Calculated properties

At the LAK on r²SCAN geometries level, P63mc 4H-SiC with 1.56% substitution of C by Se (7.6×10²⁰ cm⁻³) (q = 0 dopants repeated periodically, hexagonal site bonded to 4 Si, r2SCAN lattice constants of the undoped host, Cₛ site symmetry, spin-orbit omitted) (remark: not checked against measurements; another form is close in energy, and other methods may prefer it) shows a doping shift of the fourth-lowest component of the split conduction band edge of 0.142 eV and a weight in the spectral function of the fourth-lowest split conduction-band-edge level of 8 %.